Computed values

the reaction (CH3)2NNH2* → N(CH3)2* + NH2* on Ir(111) precovered with 1.9 hfac per nm², 1.61 nm² cell, hfac: hexafluoroacetylacetonate / harmonic transition-state theory on RPBE//rev-vdW-DF2 (remark: any barrier to entering the layer is left out; may be too fast, as any rise to the separated fragments isn't counted) / log10 of the reaction probability per collision from the gas (300 °C, if the layer doesn't block it) -4.9
reaction RuCp2* → Ru(cyclo[CCHCHCHCH])(Cp)* + H* on Ru(10-15) precovered with 8.9 NH per nm², 1.69 nm² cell / harmonic transition-state theory on rev-vdW-DF2 (remark: this method missed its lab check on clean surfaces' barriers; any barrier to entering the layer is left out; may be too fast, as any rise to the separated fragments isn't counted) / log10 of the reaction probability per collision from the gas (300 °C, if the layer doesn't block it) -1.5
Rh(acac)(CO)2* → Rh(CH3C(O)CHC(CH2)O)(CO)2* + H* on Rh(111) with 6.4 preadsorbed CH3 per nm², 1.57 nm² cell, acac: acetylacetonate / harmonic transition-state theory on rev-vdW-DF2 (remark: this method missed its lab check on clean surfaces' barriers; the barrier may be too high, as the path starts above the reactants' lowest state; any barrier to entering the layer is left out; may be too fast, as any rise to the separated fragments isn't counted) / log10 of the reaction probability per collision from the gas (300 °C, if the layer doesn't block it) 0.0